When SrNaP [#216] is calculated with r2SCAN+rVV10, the net magnetization is 0.00 μ_B/atom.
We ran r2SCAN+rVV10 on NiBaC2 [#38] and found that its net magnetization is 0.00 μ_B/atom.